Computed values

- α-Al2O3 (R-3c), C–Mg defect pair (CAl–MgAl), lowest-energy structure taken separately for each charge: DD-r2SCAN (remark: the supercell may bias an open shell's anisotropy; not checked against measurements) dΔE_f/dε for (001) in-plane biaxial strain (positive in tension), q = -1, εF = 0 at the VBM -43 meV/%, dE_f/dε for uniaxial stress ∥ [100] (ε > 0 in tension, q = -1, EF = E_VBM, min. over orientations) -25 meV/%, max ∂E_form/∂ε for [100] uniaxial stress, tension positive, maximum taken over orientations, charge state q = -1, εF = VBM 2 meV/%
- AlN, C–Ti defect pair (CN–TiAl), charge -1, spin 1/2, about Cs symmetry, nucleus: N with 3 Al at 1.85 to 1.86 Å and 1 Ti at 2.10 Å, 2.1 Å from the atom with the most spin: PBEsol on HSE06 geometries ¹⁴N isotropic hyperfine coupling constant -3.62 MHz, ¹⁴N anisotropic hyperfine constant b (A∥ = a + 2b) 1.40 MHz, ¹⁴N quadrupole coupling constant e²qQ/h 0.30 MHz, atomic spin population (Voronoi partitioning) 0.044 electrons
- amorphous In-Ga-O with In:Ga = 3:1, O atom (bonded to 2 In and 1 Ga at 1.78 to 2.18 Å), undefected host, quenched structure no. 6: r2SCAN with semicore states (remark: such values missed their lab check; a learned potential made the glass) ¹⁷O NMR quadrupolar coupling parameter C_Q 5.91 MHz
- a single Pt adatom on Ge(100)-(2×1), with one H on each dimer atom: r2SCAN+rVV10 (remark: this method missed its lab check on barriers; a lower site may have been missed; the adatom is metastable, as it's lower once it enters or rearranges the surface; it may sink or react before it hops; a lower route may have been missed; it has partly or wholly broken a bond of the surface) hopping barrier along the easiest diffusion direction 0.622 eV
- amorphous multicomponent oxide with In, Ga and Zn cations in a mole ratio of 1:3:6, O atom (bonded to 1 In, 1 Ga and 1 Zn; 2.76 Å from the defect) at an O vacancy holding one H (charge +1; as H on metal; the missing O was bonded to 1 In, 1 Ga and 2 Zn; nearest metals Zn at 1.9 Å, Zn at 2.0 Å, Ga at 2.4 Å, In at 2.4 Å and Zn at 2.9 Å): r2SCAN meta-GGA (remark: not checked against measurements; a learned potential made the glass; without the cell's charged background, about 0.2 eV higher per unit of positive charge; with the core hole its sign may differ) initial-state ΔBE(O 1s) vs. the O mean in the defect-free film 0.06 eV, initial-state O 1s core-level shift (CLS) from the same atom's binding energy in the pristine structure 0.39 eV
- reaction Mo(C6H6)2* + O* → Mo(cyclo[CCHCHCHCHCH])(C6H6)* + OH* on Mo(321): harmonic transition-state theory on rev-vdW-DF2 (remark: this method missed its lab check on barriers; an adsorbate's ring lies on the surface, and has nearly left its metal; the barrier may be far too high, as the path may not begin at the reactant's lowest pose) log10 of the forward reaction rate per site in s⁻¹ at unit coverages and 200 °C -1.9, log10 of the forward reaction rate per site in s⁻¹ at unit coverages and 300 °C 0.6, log10 of the forward reaction rate per site in s⁻¹ at unit coverages and 400 °C 2.3, log10 of the reverse rate coefficient in s⁻¹ per surface site at 300 °C, for unit coverages of the reacting species 1.1
- GaN, Mg–Be defect pair (Mg(Ga)–Be(i)), lowest-energy structure taken separately for each charge: r2SCAN meta-GGA (remark: not checked against measurements) minimum eigenvalue of the elastic dipole tensor P(q = +1), electron chemical potential at the VBM (positive for a defect that expands the host) 7.2 eV, middle eigenvalue of the elastic dipole tensor, charge state +1, EF at the valence band maximum (positive for lattice expansion) 9.9 eV, maximum eigenvalue of the elastic dipole tensor Pij for q = +1 and EF = E_VBM (positive = expansive) 11.8 eV
- α-cristobalite SiO2(101) with 4.9 single silanols per nm², band of the skeletal bend at CH bonded to two C and Ru (mixed with the bend of CH bonded to two C and Ru; skeletal bend at Ru bonded to five C and two O; the higher in wavenumber of 2 such; one mode per cell) at the reacting site before the step O-Ru(C5H5)* + H2O → O-Ru(OH)* + CpH (earlier: RuCp2 binds at O-H and loses Cp as CpH), 1.6 nm² cell: r2SCAN+rVV10 (remark: not checked against measurements) IIR per cell (E ⊥ surface) 2.0 km/mol
- monoclinic HfO2:Se (P21/c, Se on 3.12% of anion sites), σ = 0, Hf32O62Se2 supercell: r2SCAN+rVV10 (remark: not checked against measurements) shortest pseudocubic lattice parameter 5.121 Å, pseudocubic lattice parameter bpc, with apc ≤ bpc ≤ cpc 5.224 Å, pseudocubic long-axis length 5.252 Å
- Ir_1 on Au(111): r2SCAN+rVV10 (remark: this method missed its lab check on barriers; functionals disagree on its spin) hopping barrier along the easiest diffusion direction 0.115 eV, activation energy for adatom exchange with a surface atom 0.638 eV
- cyclic C(CH3)CH2CH2CH2CH2 adsorbed on the Ir(100) surface: RPBE//rev-vdW-DF2 (remark: the same calculation in rev-vdW-DF2 missed its lab check) reaction energy of formation from gaseous CH4 and gaseous H2 5.79 eV
- an O vacancy holding one H in amorphous In-Mg oxide (In:Mg = 5:1), charge +1, with H bonded to In at 1.84 Å, In at 2.09 Å, and 2.68 Å from the nearest O: r2SCAN meta-GGA (remark: a learned potential made the glass; this method's wavenumbers just missed their lab check) ω_max of H (harmonic) 1434 cm^-1, H Bader charge -0.45 e
- V_O–2H complex near the a-SiO2/monolayer MoS2 interface, 1.8 Å into the a-SiO2 from interface 1: TASK (remark: one site in one model; one charge is only metastable; the passivant doesn't stay bonded at the defect; the same calculation in HSE06 missed its lab check) Fermi level at the +2/0 charge-state crossover, relative to the monolayer MoS2 VBM -1.90 eV
- HfO2 (Pca21), N on O's site next to Y on Hf's site, charge +2, at a 3-fold site of O, C1 symmetry, local vibrational mode: the only one: PBEsol at r2SCAN's lattice (remark: its lab check passed, but had no case like this) harmonic frequency 936 cm^-1
- SiMe3(NHSiMe3) adsorbed on bare β-Si3N4(0001), 0.67 intact molecules per nm²: r2SCAN+rVV10 (remark: not checked against measurements; the surface is metastable, as it has a lower form; at best metastable, as a reacted form is lower in r2SCAN+rVV10) Ead (negative values indicate attraction to the surface) -2.09 eV
- SiO2 on strained Si0.75Ge0.25(001), lattice-matched in-plane to Si, Si dangling bond (backed by two Si and one Ge, a model of the Pb1 centre) with added SH near the interface, 1.0 Å deep in Si0.75Ge0.25, measured from interface 1: HSE06 hybrid DFT (remark: one site in one model; the passivant also bonds to other atoms; its depth differs with its charge) M_tot (spin) for charge state 0 0.00 μ_B
- reaction Rh(EtCp)(cod)* → Rh(cyclo[CCH2CH2CHCHCH2CH2CH])(EtCp)* + H* on Rh(211) precovered with 7.9 O per nm², 1.78 nm² cell, cod: 1,5-cyclooctadiene: optB88-vdW//rev-vdW-DF2 (remark: the same calculation in rev-vdW-DF2 missed its lab check on clean surfaces' barriers; the layer rearranges into a higher form than its reference, and a lower one may exist) activation energy from the adsorbed reactant 1.06 eV, energy of the activated complex relative to the reactant in the gas phase -0.77 eV
- an extra La atom in amorphous Nb2O5, charge +3, mean over cells: DD-PBE0 on r2SCAN geometries (remark: not checked against measurements; a learned potential made the glass; a lower path may be missing; the glass settles at the lowest site, which raises the barrier) ΔE‡ for 10 Å migration from the lowest-energy site 2.82 eV
- rutile TiO2, Ga–vacancy defect pair (GaTi–VO), charge 0, spin 1/2, about C1 symmetry, nucleus: Ti with 6 O at 2.00 to 2.02 Å, with the most spin: PBEsol on HSE06 geometries (remark: hardly checked against measurements for such a metal; the defect's images may have set the spin's place; much of the isotropic part may be the PAW potential's error; the orbital term is left out, and may be large) isotropic part of the ⁴⁷Ti hyperfine tensor 11.7 MHz
- Ni2Al3 (P-3m1), Co incorporated on the Ni sublattice (CoNi), Δμi ≤ 0 and vacancy E_f ≥ 0 as the only bounds on the rich limits, no limits from other compounds: optB86b-vdW on r2SCAN geometries (remark: not checked against measurements) dissolution energy of Co from bulk Co (Ni-rich) 0.33 eV, dissolution energy of Co from bulk Co (Al-rich) -1.22 eV
- H-precovered InN(0001), reaction site excepted, reaction OH* + H* → O* + H2(g) (elimination from an adsorbed fragment; the group's H leaves with the other site's H) at two neighbouring top atoms (In-OH and In-H), θ_H = 0.75 ML, cell area 1.30 nm²: ωB97M-V//r2SCAN+rVV10 (remark: not checked against measurements; the surface rearranged as it relaxed) reaction energy with products at infinite separation 1.32 eV, surface reaction energy excluding product desorption 1.17 eV, ΔE_des of the gaseous product 0.16 eV
- amorphous multicomponent oxide with In, Ga and Zn cations in a mole ratio of 3:1:2, O atom (bonded to 1 In, 1 Ga and 2 Zn; 3.04 Å from the defect) at interstitial H (charge -1; as H on metal; nearest metals Zn at 1.7 Å, In at 1.8 Å, In at 2.8 Å, In at 2.8 Å and Ga at 3.4 Å): r2SCAN meta-GGA (remark: not checked against measurements; a learned potential made the glass; usually not the lowest form at this charge; without the cell's charged background, about 0.2 eV higher per unit of positive charge; with the core hole its sign may differ) initial-state ΔBE(O 1s) vs. the O mean in the defect-free film 0.58 eV, initial-state O 1s core-level shift (CLS) from the same atom's binding energy in the pristine structure -0.17 eV
- GaF3(01-12) at its fivefold site, ligand transfer F* + SiCl3(CH3) → Cl* + SiFCl2(CH3), which hands Cl to a top Ga atom (originally bonded to 5 F), 2.01 nm² supercell: HSE06-D3(BJ)//r2SCAN+rVV10 (remark: not checked against measurements; the ligand ends on another atom) net reaction energy including product desorption, relative to the separated reactants -0.73 eV, energy change on desorption of the gaseous product 0.52 eV
- CHF3 on bare La2O3(0001) in its hexagonal polymorph, 0.83 intact molecules per nm²: rev-vdW-DF2//r2SCAN+rVV10 (remark: not checked against measurements) Ead (negative values indicate attraction to the surface) -0.27 eV